We ran r²SCAN on HSE06 geometries on a complex of a vacancy on the O sublattice and a N atom occupying an O lattice site in zirconium silicate [#141] (charge +2, spin 1/2, about Cs symmetry, nucleus: Zr with 6 O at 2.01 to 2.22 Å and 1 N at 2.28 Å, 2.28 Å from the atom with the most spin) (remark: the isotropic part is numerically unsure by about 3 MHz; the isotropic part lacks core polarization; in a test radical the isotropic part was over 25% off the all-electron value) and found that its ⁹¹Zr isotropic hyperfine coupling constant is 10.8 MHz. We ran rev-vdW-DF2 on the reaction H2* → 2 H* on Ru(10-15) precovered with 2.4 acac per nm² (1.69 nm² cell, acac: acetylacetonate) and found that its hydrogen–hydrogen distance in the transition structure (bond being broken) is 1.09 Å, its ν_imag of the transition state (magnitude, slab frozen) is 610 1/cm, its net Bader charge of the adsorbate at the transition state is -0.08 e and its ZPVE correction to the forward barrier height is -0.07 eV. When a complex of a vacancy on the Al sublattice and a C atom occupying a N lattice site in w-aluminum nitride (net spin moment: 1 μB for charge -1, 0 μB for charge -2) is calculated with HISS (remark: one charge is never the lowest (negative U); such values missed their lab check), the photoluminescence linewidth at 0 K for recombination of a conduction-band electron with the defect in charge state -1 is 0.58 eV and the luminescence band width at 0 K for capture of a hole by the defect with charge -2 is 0.56 eV. We ran r²SCAN on r²SCAN+rVV10 geometries on the reaction Zn-O + H2 → Zn-H + H-O of one molecule with one Zn-O bond in Zn₂SiO₄ (amorphous) (a single bond of length 3.4 Å selected for low TS energy, target Zn bound to 3 O, departing O bound to 1 Si plus 1 Zn at 107° and 120° from the bond) (remark: barely checked against measurements; a learned potential made the glass; other bonds change too; probably about 0.2 eV too low, to judge by coupled cluster on molecules; the search is unsure in glasses with a metal; reducing the cations instead may be far more favourable; the attacked bond doesn't fully break; counted from a lower form of the glass) and found that its TS energy (relative to the isolated molecule and bare glass) is 0.11 eV. We ran r²SCAN+rVV10 on the reaction CCl4(g) → CCl3* + Cl* (dissociative adsorption; CCl3 goes to the P atom and Cl to the In atom) at the two atoms of one dimer (bare In and bare P) on clean InP(001)-2×4 with mixed dimers (2.77 nm² cell) and found that its C-P bond length of the newly formed bond in the product is 1.87 Å and its Cl-In bond length of the newly formed bond in the product is 2.38 Å. When the reaction Si₃H₈* → SiH₃SiHSiH₃* + H* on Ni/Si-terminated NiSi(111) precovered with 1.9 (EtCp) per nm² (lateral cell area: 1.54 nm²) is calculated with harmonic transition-state theory on rev-vdW-DF2 (remark: this method missed its lab check on clean surfaces' barriers), the log10 k_fwd (s⁻¹) at 200 °C is 12.3, the log10 k_fwd (s⁻¹) at 300 °C is 12.3, the log10 k_fwd (s⁻¹) at 400 °C is 12.3, the log10 of the backward rate constant in site⁻¹ s⁻¹ at 300 °C and unit coverages is 1.1 and the log10 of the probability of reaction per impinging gas molecule at 300 °C, provided the layer does not block it is -0.2. We ran r²SCAN on a Ru atom occupying an Al lattice site in ordered Ga₀.₇₅Al₀.₂₅P [#215] (alloy with an ordered atomic arrangement) (remark: the spin is unsure) and found that its unpaired-electron count n_unp at a net charge of +1 is 0.0, its unpaired-electron count n_unp at a net charge of 0 is 1, its unpaired-electron count n_unp at a net charge of -2 is 3, its m_loc(Ru), q = 0, PAW-sphere projection is 0.47 Bohr magnetons and its m_loc(Ru), q = -2, PAW-sphere projection is 1.49 Bohr magnetons. When a phosphorus–gallium divacancy in zinc-blende gallium phosphide (charge -2, atom: Ga with 3 P at 2.41 to 2.49 Å and 1 Ga at 2.96 Å, 2.0 Å from the defect) is calculated with PBEsol ΔSCF on r²SCAN geometries (remark: such values missed their lab check, which had only other elements; one k-point can split like atoms by about 0.3 eV), the binding-energy shift of the Ga 2p photoemission peak from its position in the defect-free material is -0.65 eV. We ran PBE0-D3(BJ)/SMD//B3LYP-D4 on the H₂SO₄-assisted hydrolysis of the Si-O bond of Si(OH)₃-OH in aqueous solution (1 M pre-complexed etchant, +3 explicit H2O, associative route, alternative to the lowest route found) (remark: this method missed its lab check) and found that its ΔG‡ at 25 °C (maximum rise in G from the reactants or any prior minimum) is 64.4 kJ mol⁻¹. We ran PBEsol on HSE06 geometries on an Ir atom occupying an In lattice site in cubic indium oxide (charge +3, spin 3/2, on the In site with 6 O at a mean 2.18 Å, about S6 symmetry, nucleus: O with 4 In at 2.09 to 2.29 Å, 4.02 Å from the atom with the most spin, mean of 6 alike) and found that its isotropic hyperfine parameter a for ¹⁷O is -2.75 MHz, its anisotropic part b of the ¹⁷O hyperfine interaction (A∥ = a_iso + 2b) is -1.44 MHz, its ¹⁷O nuclear quadrupole coupling e²Qq/h is -1.78 MHz and its Voronoi spin population of the atom is 0.052 electrons. When an O atom (bonded to 2 In and 1 Ga; 3.11 Å from the defect) at an O vacancy (charge 0; the missing O was bonded to 3 In and 1 Ga; nearest metals Ga at 1.6 Å, In at 2.0 Å, In at 2.3 Å, In at 2.7 Å and Ga at 3.4 Å) in indium gallium oxide (amorphous, 3 In per 1 Ga) is calculated with r²SCAN (remark: such values missed their lab check; a learned potential made the glass; it may ionize in a larger cell), the ¹⁷O C_Q is 4.02 MHz and the asymmetry parameter η of the electric field gradient tensor is 0.32. When a complex of a vacancy on the Ga sublattice and a Fe atom occupying a Ga lattice site in wurtzite gallium nitride (net spin moment: 5 μB for charge -1, 6 μB for charge -2) is calculated with HISS (remark: may be a broken-symmetry spin state; the spin is unsure; this method missed its lab check), the E(-1/-2) - E_VBM is 2.18 eV and the E_CBM - E(-1/-2) is 1.88 eV. When the perfect bulk crystal of RuAl with the CsCl-type structure (tensile strain along the normal of (111), 0 K, laterally clamped with no shear, minimum cell that admits no slip) is calculated with r²SCAN (remark: a magnetic state lies lower at the highest stress), the average transverse stress at the stress maximum along the load axis, positive in tension is 22.9 GPa. When a regular Si-Si bond with added F near the interface of SiO2 on Si0.75Ge0.25(001) strained to Si (1.5 Å into the Si0.75Ge0.25 from interface 1) is calculated with HISS (remark: one site in one model; the passivant doesn't stay bonded at the defect; the defect moves or rebonds away from this site; its depth differs with its charge; not checked against measurements), the F binding energy at fixed charge state q = 0 (free-atom reference, positive = bound) is 4.50 eV, the fluorine binding energy referenced to the isolated atom (Fermi energy at the center of the Si₀.₇₅Ge₀.₂₅ bandgap, positive if favorable) is 4.50 eV and the energy gain on capture of a neutral F atom from vacuum (Fermi level at the Si₀.₇₅Ge₀.₂₅ conduction-band minimum, positive if exothermic) is 4.68 eV. When a Zn atom (bonded to 4 O; 3.64 Å from the defect) at an O vacancy (charge 0; the missing O was bonded to 4 Zn; nearest metals Zn at 1.6 Å, Zn at 1.7 Å, Zn at 1.8 Å, Zn at 2.5 Å and In at 3.0 Å) in indium zinc oxide (amorphous, 1 In per 5 Zn) is calculated with r²SCAN (remark: such values missed their lab check; a learned potential made the glass; it may ionize in a larger cell; the sign means little, as η is near 1), the ⁶⁷Zn quadrupolar coupling constant C_Q is -36.5 MHz and the asymmetry parameter η of the electric field gradient tensor is 0.90. We ran HSE06+rVV10 on r²SCAN+rVV10 geometries on individual Pb atom on a free-standing 1H-MoTe₂ membrane with a single-atom Mo vacancy (remark: the same calculation in r2SCAN+rVV10 missed its lab check) and found that its binding energy at the most stable site, relative to the free atom (positive = bound) is 3.84 eV, its energy at the penetration transition state, referenced to the free atom is -2.13 eV, its lowest-energy-site energy with respect to an adatom on the pristine monolayer is -2.65 eV and its transition-state energy for passing through the sheet, relative to an adatom on the pristine sheet is -0.94 eV.